First-principles data

B3LYP-D4/C-PCM run on the intermediate in the aqueous cleavage of the Si-Br bond of Si(SiH3)3-Br (a cluster model of silicon after a halogen's etch) by HF2⁻, 1 further explicit water, etchant at 1 mol/L, associative path; at this point: adduct finished: distance between the central Si and the leaving Br = 2.815 Å, Si-F bond length (entering group) = 1.783 Å, angle θ between the newly formed bond and the bond to the leaving group (LG) = 180 degrees
ωB97X-D3(BJ) run on the transition state of the gas-phase silylation TaBr5 + Si2Cl6 → Ta(SiCl3)Br4 + SiBrCl3, singlet path finished: r(Si–Br) for the bond being formed = 2.28 Å, MBO of the forming Si–Br bond = 0.96
ωB97X-D3(BJ) run on product-side complex on the gas-phase ligand-exchange pathway from SiHBr3 + AlH3 to SiH2Br2 + AlH2Br, 2S+1 = 1 finished: Si–Br separation for the bond that undergoes scission in the reaction = 3.41 Å, Si–Br Mayer BO (bond cleaved in the reaction) = 0.09, Al–H separation for the bond that undergoes scission in the reaction = 3.26 Å, Al–H Mayer BO (bond cleaved in the reaction) = 0.00, Si-H bond distance (bond that forms during the reaction) = 1.47 Å, Mayer bond order (MBO) of the Si–H bond created during the reaction = 0.94
ωB97X-D3(BJ) run on ScBr3···Si2Cl6 precursor complex on the gas-phase silylation pathway to Sc(SiCl3)Br2 + SiBrCl3, 2S+1 = 1 finished: Si-Br bond distance (bond that forms during the reaction) = 3.75 Å, Mayer bond order (MBO) of the Si–Br bond created during the reaction = 0.03